Computed values

According to LDA, Zn5CdTe6 (C222, No. 21) has an E_form of -0.26 eV per atom.

At the PBE level, CdSiN2 (R3m, No. 160) shows an E_form of -0.04 eV per atom.

At the PET-OMat-S+D3(BJ) (machine-learned potential) level, Cu2BaPCl (I4mm, No. 107) shows an E_form of -0.84 eV per atom.

At the PBE level, MgTeO (R3, No. 146) shows an E_form of -1.21 eV per atom.